Simulation summary

LAK ΔSCF on r2SCAN geometries run on amorphous In-Ga-O with In:Ga = 1:5, Ga atom (neighbours O at 1.81, 1.83, 1.84 and 1.86 Å; nearest metal Ga at 3.01 Å; 2.16 Å from the defect) at interstitial H (charge +1; as a hydroxyl; nearest metals Ga at 2.2 Å, Ga at 2.5 Å, In at 2.6 Å, Ga at 2.8 Å and Ga at 3.0 Å) (remark: not checked against measurements; a learned potential made the glass; without the cell's charged background, about 0.2 eV higher per unit of positive charge) finished: XPS chemical shift ΔE_b of the Ga 2p level relative to its mean in the defect-free film = -0.03 eV
r2SCAN ΔSCF run on a-InGaZnO4, Ga atom (neighbours O at 1.83, 1.86 and 1.88 Å; H at 1.56 Å; nearest metal Ga at 2.93 Å; 1.56 Å from the defect) at an O vacancy holding one H (charge -1; as H on metal; the missing O was bonded to 1 In, 2 Ga and 1 Zn; nearest metals Ga at 1.5 Å, Zn at 1.7 Å, In at 2.4 Å, Ga at 2.5 Å and Ga at 2.9 Å) (remark: not checked against measurements; a learned potential made the glass; it may ionize in a larger cell; metals trap two of the electrons, and in HSE06 such forms are almost never as stable as charge +1; without the cell's charged background, about 0.2 eV higher per unit of positive charge) finished: XPS chemical shift ΔE_b of the Ga 2p level relative to its mean in the defect-free film = -0.63 eV
r2SCAN ΔSCF run on amorphous Ga-Zn-O with Ga:Zn = 1:5, Ga atom (with a share of the trapped electrons; neighbours O at 1.89, 1.90 and 1.91 Å; nearest metal Zn at 2.59 Å; 1.6 Å from the defect) at an O vacancy with one H 2.5 Å away (charge -1; as H on metal; the missing O was bonded to 1 Ga and 3 Zn; the metals nearest to the vacant site are Ga at 1.6 Å, Zn at 1.6 Å, Zn at 1.7 Å, Zn at 2.5 Å and Ga at 3.2 Å) (remark: not checked against measurements; a learned potential made the glass; metals trap two of the electrons, and in HSE06 such forms are almost never as stable as charge +1; without the cell's charged background, about 0.2 eV higher per unit of positive charge) finished: XPS chemical shift ΔE_b of the Ga 2p level relative to its mean in the defect-free film = -0.14 eV
HSE06 ΔSCF run on coherently strained Al0.25Ga0.75N on GaN(0001), Ga atom (bonded to 3 N at 1.90 Å; 2.1 Å from the defect's centre; 0.9 Å into the GaN from the interface at the Ga face (0001) of GaN) at an N vacancy with added H (charge +2; 1.4 Å into the GaN from the interface at the Ga face (0001) of GaN) in a stack (remark: atoms' shifts narrowly missed their lab check; one small model of the interface; the alloy is an ordered stand-in; the passivant doesn't stay bonded at the defect) finished: ΔBE(Ga 2p) vs. the interior average of defect-free GaN = 1.47 eV